{"formula": "hexagonal ordered MoS1.5Se0.5", "sg": "P-6m2, no. 187", "xc": "PBE+D3(BJ)", "enthalpy of formation [eV per atom]": -0.92}
{"formula": "hexagonal MnTaN2", "sg": "P-6m2, no. 187", "xc": "PET-OMat-S (machine-learned potential)", "remark": "not the ground state", "enthalpy of formation [eV per atom]": -0.63}
{"formula": "hexagonal In6GaSb", "sg": "P-6m2, no. 187", "xc": "rev-vdW-DF2", "remark": "doubtful: it includes the strain energy of another functional's geometry", "enthalpy of formation [eV per atom]": 0.04}
{"formula": "tetragonal K3Ta2NbO9", "sg": "P4/mmm, no. 123", "xc": "r2SCAN+D3(BJ)-ATM", "enthalpy of formation [eV per atom]": -2.91}
{"formula": "hexagonal Ti3Ir3GeSi2", "sg": "P-6, no. 174", "xc": "PBE", "enthalpy of formation [eV per atom]": -0.89}
{"formula": "monoclinic TaW2N3", "sg": "Cm, no. 8", "xc": "r2SCAN", "enthalpy of formation [eV per atom]": -0.56}
{"formula": "tetragonal FeCo4Ni3", "sg": "P-4m2, no. 115", "xc": "PBE", "remark": "doubtful: it includes the strain energy of another functional's geometry", "enthalpy of formation [eV per atom]": -0.02}
{"formula": "hexagonal PbMnS3", "sg": "P6_3mc, no. 186", "xc": "LDA", "remark": "doubtful: it includes the strain energy of another functional's geometry", "enthalpy of formation [eV per atom]": -0.53}